Q: What does DFT (PBE) give for a (001) slab of cubic palladium ditelluride (PdTe$_2$) in Pa-3, No. 205 (film thickness 10.2 Å)?
A: The mean NN distance is 2.726 Å, the vertical distance between the film's topmost and bottommost nuclei is 8.536 Å and the min. internuclear distance is 2.709 Å.

Task: estimate the DFT (PBE) result for the (010) surface of Sr2CuO3 in Immm (6.0 Å film).
Answer: mean NN distance 2.137 Å, vertical distance between the film's topmost and bottommost nuclei 4.027 Å and min. internuclear distance 1.918 Å